Computed values

compound; space group; method; remark; net magnetic moment μ [Bohr magnetons per atom]
Sc2SnS4; Cmc2_1; r2SCAN+rVV10; -; 0.00
Mg3TiN3; P6_3/mmc; DFT (r2SCAN); the magnetic order is undecided; 0.14